First-principles data

* ordered Sn₀.₅Ge₀.₅Se₂, isolated sheet, +2.4% biaxial strain in its plane: DFT (PBE) hole mass (harmonic mean over directions) 0.395 m_e, energy relative to the unstrained cell 10.98 meV/atom, mean in-plane stress, positive in tension 1.732 N/m
* ScGaAl₂S₆ (space group R3): DFT (PBEsol) hole mass (harmonic mean over directions) 0.922 m_e
* 3R-MoSe₂ (space group R3m): GFN1-xTB (tight binding) (remark: doubtful: it relaxed to a cell whose proportions differ from the given one's by over 8%) hole mass (harmonic mean over directions) 1.269 m_e; vs experimental value: MoSe2 (phase not stated): hole mass 0.67 m_e (monolayer, spin-resolved, lighter of two spin-split valence bands)
* WSe₂, isolated sheet: r2SCAN meta-GGA hole mass (harmonic mean over directions) 0.418 m_e
* ordered Sc₀.₅Al₀.₅N (space group P4/mmm), +1.6% biaxial strain in the (110) plane: DFT (PBEsol) hole mass (harmonic mean over directions) 0.267 m_e, energy relative to the unstrained cell 6.798 meV/atom, mean in-plane stress, positive in tension 6.783 GPa
* PbO, isolated sheet: DFT (PBEsol) (remark: doubtful: two programs disagree under PBEsol) hole mass (harmonic mean over directions) 0.556 m_e
* CdZn₂In₂O₆ (space group R3m): DFT (PBE) hole mass (harmonic mean over directions) 0.530 m_e
* C₃Si₂ (space group R3m): revPBE hole mass (harmonic mean over directions) 0.631 m_e
* Pb₂ZrTiO₆ (space group I4/m), +2% biaxial strain in the (110) plane: DFT (PBEsol) hole mass (harmonic mean over directions) 0.468 m_e, energy relative to the unstrained cell 10.16 meV/atom, mean in-plane stress, positive in tension 6.303 GPa
* LaBaAlTiO6 (space group F-43m), on the lattice of LaPbAlTiO6: r2SCAN meta-GGA (remark: doubtful) hole mass (harmonic mean over directions) 1.076 m_e
* defect chalcopyrite ZnGa₂S₄, +2% biaxial strain in the (001) plane, other dimensions held: DFT (PBEsol) hole mass (harmonic mean over directions) 0.445 m_e, energy relative to the unstrained cell 4.594 meV/atom, mean in-plane stress, positive in tension 1.907 GPa
* ScTaPd₂Si₂ (space group R3m): BLYP hole mass (harmonic mean over directions) 0.974 m_e
* ScGe₂SbTe₅ (space group P3m1), +0.75% shear strain between [11-20] and [0001]: DFT-LDA hole mass (harmonic mean over directions) 0.108 m_e
* BiSb₅Te₉, isolated sheet: LAK hole mass (harmonic mean over directions) 0.499 m_e
* Li₄SrSe₂I₂ (space group P4/mmm), -1% uniaxial strain along [110]: DFT (PBEsol) hole mass (harmonic mean over directions) 0.662 m_e, energy relative to the unstrained cell 0.379 meV/atom, uniaxial stress, positive in tension -0.448 GPa
* Sc₂Si₂O₇ (space group C2/m), on the lattice of In2Si2O7: DFT (PBE) (remark: doubtful) hole mass (harmonic mean over directions) 2.165 m_e
* 10H-SiC (space group P3m1), +3.6% uniaxial strain along [1-100], other dimensions held: r2SCAN meta-GGA hole mass (harmonic mean over directions) 0.546 m_e, uniaxial stress, positive in tension 17.51 GPa; vs experimental value: unstrained SiC (alpha, wurtzite, P63mc): hole mass 1 m_e (300 K)
* Sn₂SbTaO₆ (space group Amm2): rev-vdW-DF2 hole mass (harmonic mean over directions) 0.661 m_e
* La₂Lu₂N₃F₃ (space group Pm): r2SCAN meta-GGA hole mass (harmonic mean over directions) 1.142 m_e
* ordered GaP₀.₁₂₅As₀.₈₇₅ (space group Cm): SCAN hole mass (harmonic mean over directions) 0.087 m_e
* ordered CdS₀.₁₂₅Se₀.₈₇₅ (space group Pm), +6.75% shear strain between [100] and [001]: DFT (PBE) hole mass (harmonic mean over directions) 0.228 m_e
* LaYAlScO6 (space group R3): LDA (VWN) (remark: doubtful) hole mass (harmonic mean over directions) 1.929 m_e
* Li₂NbVO₆ (space group R3): DFT (PBEsol) hole mass (harmonic mean over directions) 1.882 m_e
* ordered Mg₀.₅Cd₀.₅Te (space group P3m1), +1.5% biaxial strain in the (0001) plane: r2SCAN meta-GGA hole mass (harmonic mean over directions) 0.333 m_e